Calculated properties

Formula	Symmetry	System	Theory	Density of states within about 0.4 eV of the Fermi level [states/eV per atom]
Hf₂Au intermetallic	I4/mmm	biaxially strained by -0.75% in the (001) plane	r2SCAN+SOC	0.407